harmonic transition-state theory on optB88-vdW//rev-vdW-DF2 predicts that the reaction CH3NC(CH3)(O)NCH3* → CH3NC(CH3)O* + CH3N* on Ru(0001) (remark: the same calculation in rev-vdW-DF2 missed its lab check on barriers) has a log10 of the forward rate constant in s⁻¹ (200 °C) of 10.8, a log10 of the forward rate constant in s⁻¹ (300 °C) of 11.3, a log10 of the forward rate constant in s⁻¹ (400 °C) of 11.7 and a log10 of the backward rate constant in s⁻¹ (300 °C, per site at unit coverages) of -4.7.